Computed values

Within GGA-PBEsol, K_Na (site 1 of 2) in Na2SrSnCl6 [R3, rhombohedral] (1-in-8 replacement) is found to have a ΔE_sub of -0.23 eV.
Within optB88-vdW, W_In in Cu3Au-type Pt3In (1-in-8 replacement) (remark: doubtful: it includes the strain energy of another functional's geometry) is found to have a ΔE_sub of -0.55 eV.
Te substituting for Se (next to 3 Hf) in Hf2ZrS4Se2 [P3m1] (1 in 8) was studied in SOGGA (remark: doubtful: it includes the strain energy of another functional's geometry), where its ΔE_sub equals 0.86 eV.
Cd_Pt in CoPt3 [Pm-3m, cubic] (1-in-24 replacement) was studied in GGA-PBEsol, where its ΔE_sub equals 0.20 eV.
Bi substituting for Pb (next to 1 S and 5 Se) in Pb2SeS [P4/nmm] (1 in 16) was studied in GGA-PBEsol (remark: doubtful), where its ΔE_sub equals 0.36 eV.
Within GGA-PBEsol, Cd_In in fluorite-type PtIn2 (1-in-16 replacement) is found to have a ΔE_sub of 0.33 eV.
Within SevenNet-l3i5 (machine-learned potential), Li_Ta in β-TaNO [P21/c, monoclinic] (1-in-8 replacement) is found to have a ΔE_sub of 6.14 eV.
Within r²SCAN, Pb_Ga (next to 3 Cu and 3 Ni) in Zr2Ni3CuGa2 [P3m1, trigonal] (1-in-8 replacement) is found to have a ΔE_sub of 1.45 eV.
Re substituting for Nb in A15 Nb3Si [Pm-3n] (1 in 24) was studied in HSE (remark: doubtful: the cell isn't fully relaxed), where its ΔE_sub equals -0.50 eV.
Pt_Ag in silver(I) arsenate (Ag3AsO4) [P-43n, cubic] (1-in-12 replacement) was studied in PET-OMAD-S (machine-learned potential), where its ΔE_sub equals 1.06 eV.
Within GGA-PBEsol, C_N in Al3NP2 [Imm2, orthorhombic] (1-in-9 replacement) (remark: doubtful) is found to have a ΔE_sub of 2.87 eV.
Within r²SCAN, Ge substituting for Al (site 2 of 3) in FeAl6 [Cmcm] (1 in 24) is found to have a ΔE_sub of 0.75 eV.
Sb_Se in CdZn5SeTe5 [P3m1, trigonal] (1-in-4 replacement) was studied in HSE (remark: doubtful: it includes the strain energy of another functional's geometry), where its ΔE_sub equals 2.58 eV.
Within DFT-LDA, Rb_Ba in BaSrHfZrO6 [P21, monoclinic] (1-in-4 replacement) (remark: doubtful: it includes the strain energy of another functional's geometry) is found to have a ΔE_sub of 4.64 eV.
Within r²SCAN, Ta_Zr in Sr2ZrPbO6 [P21/c, monoclinic] (1-in-4 replacement) is found to have a ΔE_sub of 1.14 eV.
Ge_Al in HfCu2Al [P63/mmc, hexagonal] (1-in-8 replacement) was studied in optB88-vdW (remark: doubtful: it includes the strain energy of another functional's geometry), where its ΔE_sub equals 0.47 eV.
Sb_Bi (site 2 of 2) in Ag2Bi2O2SSe [P4mm, tetragonal] (1-in-8 replacement) was studied in optPBE-vdW (remark: doubtful: it includes the strain energy of another functional's geometry), where its ΔE_sub equals 0.21 eV.
Ta_Cr (14-fold site) in A15 chromium (1-in-32 replacement) was studied in GGA-PBEsol, where its ΔE_sub equals 0.58 eV.
Within SCAN+rVV10, Ge substituting for Sb (site 5 of 6) in InGaSb2 [Pm] (1 in 12) (remark: doubtful: it includes the strain energy of another functional's geometry) is found to have a ΔE_sub of 0.48 eV.
Within r²SCAN, Sn substituting for Si (next to 4 Ni and 6 V) in VNiSi [P3m1] (1 in 12) (remark: doubtful) is found to have a ΔE_sub of 1.13 eV.
Ce_La in SrLaRh5As2 [P4/mmm, tetragonal] (1-in-4 replacement) was studied in PET-OMat-S (machine-learned potential), where its ΔE_sub equals -0.82 eV.
Within GGA-PBEsol, Ag substituting for Pt (site 2 of 3) in Ca2Pt4ZnSi3 [P-4m2] (1 in 16) is found to have a ΔE_sub of 1.52 eV.
Pt_Ir in D019 WIr3 [P63/mmc, hexagonal] (1-in-18 replacement) was studied in r²SCAN, where its ΔE_sub equals 0.45 eV.
Within r²SCAN, Mn_Sb in Cu3SbSe4 [I-42m, tetragonal] (1-in-4 replacement) is found to have a ΔE_sub of -1.19 eV.
Within DFT-LDA, Hf substituting for Ti in TiRh3 [Pm-3m] (1 in 8) (remark: doubtful: it includes the strain energy of another functional's geometry) is found to have a ΔE_sub of -0.36 eV.
Hf substituting for V in Nb2V3Al [R-3m] (1 in 12) was studied in HSE, where its ΔE_sub equals 0.95 eV.
Si_Ga in IrGa4Al [I4/mcm, tetragonal] (1-in-16 replacement) was studied in r²SCAN, where its ΔE_sub equals 0.07 eV.
As_Se (site 2 of 3) in Tl2GeSe3 [P-1, triclinic] (1-in-18 replacement) was studied in r²SCAN, where its ΔE_sub equals 1.96 eV.
Within rVV10, Se substituting for O (site 2 of 3) in Sn5O6 [P21/c] (1 in 24) is found to have a ΔE_sub of 3.19 eV.
Li_Sn in perovskite barium stannate (1-in-8 replacement) was studied in r²SCAN, where its ΔE_sub equals 5.85 eV.
Within r2SCAN+SOC, Sn_Si in Ni6SiSb [P4/mmm, tetragonal] (1-in-4 replacement) is found to have a ΔE_sub of 1.30 eV.
Cd_Ga (site 3 of 4) in Ga6PSb5 [Pmm2, orthorhombic] (1-in-24 replacement) was studied in HSE (remark: doubtful), where its ΔE_sub equals 1.03 eV.